Computed values

We ran r2SCAN+D3(BJ) on NbMo₃Se₆Te₂ (No. 156) ((0001) plane strained biaxially by -1.6%) (remark: doubtful: the average over energy may be far from the value at the Fermi level itself, and can even change the other way) and found that its N(E) within ~0.4 eV of E_F is 0.283 states/eV per atom. We ran r²SCAN on Nb7Co6 (R-3m) (at 12 GPa) and found that its N(E) within ~0.4 eV of E_F is 0.943 states/eV per atom.